Computed values

## non-crystalline InGaZnO4, O atom (neighbours Ga at 1.81 Å (which has 4 O), Zn at 1.96 Å (4 O), Zn at 1.96 Å (4 O); 2.81 Å from the defect) at an O vacancy (charge 0; the missing O was bonded to 1 In, 1 Ga and 2 Zn; nearest metals In at 1.7 Å, Ga at 1.7 Å, Zn at 2.4 Å, Zn at 2.8 Å and In at 3.6 Å), 1 eV smearing, energy calibration from the experimental ZnO peak position
LAK with a full core hole on r2SCAN geometries results
remark: such values missed their lab check; a learned potential made the glass
energy of the 5th of 5 peaks in the oxygen K-edge X-ray absorption spectrum: 544.8 eV